DFT results

Boltzmann equation in PET-MAD, on a structure that the potential relaxed and DFT didn't run on HfO2 (I4_1/amd, #141), temperature: 300, grain: 20 finished: orientationally averaged κ_ph at room temperature from the BTE with MLIP force constants = 13.10 W/mK, lattice thermal conductivity along the most conductive direction at room temperature from the Boltzmann transport equation with a machine-learned potential = 15.83 W/mK, smallest principal value of the MLIP-based BTE lattice thermal conductivity tensor at room temperature = 7.62 W/mK, lattice thermal conductivity anisotropy ratio κ_max/κ_min at room temperature (BTE, machine-learned potential) = 2.08, mean phonon thermal conductivity κ_ph at room temperature for isotopically pure material (Boltzmann transport, machine-learned force field) = 13.14 W/mK, phonon ⟨Γ/ω⟩ at room temperature (MLIP, BTE) = 1.67 %; vs observed: HfO2 (phase not stated): thermal conductivity 1.7 W/(m K) (typical insulator ceramic)
Boltzmann equation in PET-MAD, on a structure that the potential relaxed and DFT didn't run on Ca2HfO4 (Pbam, #55), temperature: 300 finished: orientationally averaged κ_ph at room temperature from the BTE with MLIP force constants = 7.81 W/mK, lattice thermal conductivity along the most conductive direction at room temperature from the Boltzmann transport equation with a machine-learned potential = 12.76 W/mK, smallest principal value of the MLIP-based BTE lattice thermal conductivity tensor at room temperature = 4.65 W/mK, lattice thermal conductivity anisotropy ratio κ_max/κ_min at room temperature (BTE, machine-learned potential) = 2.75, mean phonon thermal conductivity κ_ph at room temperature for isotopically pure material (Boltzmann transport, machine-learned force field) = 7.86 W/mK, phonon ⟨Γ/ω⟩ at room temperature (MLIP, BTE) = 2.14 %